Compound	Space group	Functional	Result
B7BeCa2Re8	P1	DFT (PBEsol)	density 11.96 g/cm³; energy above competing phases 75 meV/atom; states at Fermi level 0.42 per eV per atom
open-framework Si (Si24)	-	DFT (r2SCAN)	net magnetic moment 0.00 μB per atom